Calculated properties

* alpha-Al2O3 (R-3c), C on O's site next to interstitial Cu, in its lowest form at each charge: HSE06 (remark: not checked against measurements) lowest principal elastic dipole moment at charge -1 and EF = Ev (positive sign: defect expands the lattice) 27.5 eV, elastic dipole tensor, middle principal component, q = -1, EF at VBM, positive if the defect expands the lattice 28.7 eV, largest elastic dipole eigenvalue at charge -1, Fermi energy at the valence-band maximum (positive if the lattice expands) 32.1 eV
* non-crystalline In–Ga–Zn oxide with [In]:[Ga]:[Zn] = 2:1:2, Zn atom (bonded to 3 O and 1 H; to 4 O without the defect; 1.67 Å from the defect) at an O vacancy holding one H (charge +1; as H on metal; the missing O was bonded to 1 Ga and 3 Zn; nearest metals Zn at 2.0 Å, Zn at 2.2 Å, Ga at 2.3 Å, Zn at 2.7 Å and Zn at 3.3 Å): r²SCAN (remark: such values missed their lab check; a learned potential made the glass) ⁶⁷Zn NMR quadrupolar coupling parameter C_Q -16.1 MHz, electric-field-gradient (EFG) asymmetry η 0.88
* CHCCHC on Al/Cu-terminated θ-CuAl2(101): rev-vdW-DF2 net atoms-in-molecules (AIM) charge of the adsorbate -3.70 e, ΔWF on adsorption, 1.41 nm² per adsorbate -0.22 eV, highest harmonic vibrational frequency of the adsorbate 2970 1/cm
* HfSiO4 (I41/amd, tetragonal), (P_Si + La_Hf) complex, charge -2, C1 symmetry, atom: the defect's P, with 3 O and 1 Si as neighbours: r²SCAN Einstein wavenumber ν̃_E in the stiffest direction with the remaining atoms held fixed 744 1/cm, ν̃_E (intermediate-stiffness axis, all other atoms fixed) 614 1/cm, single-atom vibrational frequency in the softest direction with all other atoms frozen 580 1/cm
* surface-fluorinated wurtzite ZnO(10-10), θ(F) = 11.9 nm⁻², ligand transfer F* + Zn(C2H5)2 → C2H5* + ZnF(C2H5), which hands C2H5 to a top Zn atom (originally bonded to 4 F and 1 O), A = 1.34 nm² per surface cell: HSE06-D3(BJ)//r2SCAN+rVV10 (remark: not checked against measurements; the surface is metastable, as it has a lower form) relative energy of the most stable bound configuration found, referenced to the separated reactants -1.22 eV
* ScSi (Cmcm, orthorhombic), Si lattice sites left vacant at random, defect concentration 12% on the Si sublattice, 6.2 per 100 sites overall, FM starting configuration: PBEsol (remark: from only two cells; relaxed without spin) approximate Sc share of the projected DOS at the Fermi level 91 %, approximate Si share of the projected DOS at the Fermi level 9 %
* gaseous Au(PF3), name: (trifluorophosphine)gold: G0W0@ωB97X-D3(BJ)//ωB97X-D3(BJ) (remark: not checked against measurements) ionization energy of occupied level 1, counted from the highest, degenerate levels grouped 7.2 eV, ionization energy of occupied level 2, counted from the highest, degenerate levels grouped 10.4 eV, ionization energy of occupied level 3, counted from the highest, degenerate levels grouped 10.8 eV, ionization energy of occupied level 4, counted from the highest, degenerate levels grouped 11.4 eV, ionization energy of occupied level 5, counted from the highest, degenerate levels grouped 11.7 eV, ionization energy of occupied level 6, counted from the highest, degenerate levels grouped 12.0 eV
* GaN(10-10), with one NH2 on each top Ga and one H on each top N, recoil ejection of Ga(NH2) from the surface, kick along the outward normal to the group Ga(NH2) as a whole, which has 3 Ga-N bonds to the surface and whose Ga lies 2.47 Å below the highest atom, 0.99 nm² cell at 0 K: r²SCAN (remark: not checked against measurements) energy to remove a neutral Ga(NH2) fragment to infinity without any relaxation 7.41 eV